Computed values

rhombohedral Al$_{3}$In$_{2}$N$_{5}$ (R-3m, rhombohedral), at 2.5 GPa
functional: HSE06
computed E$_{g}$ (direct): 3.728 eV

triclinic In$_{2}$Sr$_{2}$Si$_{2}$PN$_{5}$ (P1, triclinic)
functional: DSH
computed E$_{g}$ (direct): 2.944 eV

triclinic PbZrCaO$_{5}$ (P-1, triclinic), +2.4% uniaxial strain along [100], other dimensions held
functional: HSE06
computed E$_{g}$ (direct): 2.963 eV

orthorhombic C$_{3}$Ge$_{2}$Si (Imm2, orthorhombic)
functional: HSE06
computed E$_{g}$ (direct): 2.583 eV
hole effective mass (harmonic mean over directions): 0.311 m_e

trigonal Na$_{4}$Se$_{3}$S (P3m1, trigonal)
functional: HSE06
computed E$_{g}$ (direct): 1.635 eV

K3InBr4 (I4/mmm), +3.6% biaxial strain in the (001) plane
functional: DSH
computed E$_{g}$ (direct): 4.685 eV

tetragonal Ga$_{4}$BAs$_{5}$ (I-4m2, tetragonal), +2% uniaxial strain along [100]
functional: revPBE0
computed E$_{g}$ (direct): 1.705 eV
total energy per atom referenced to zero strain: 3.482 meV/atom
stress along the uniaxial loading direction (positive for tension): 2.604 GPa

LiPF6 (Fm-3m)
functional: r²SCAN+SOC
computed E$_{g}$ (direct): 8.848 eV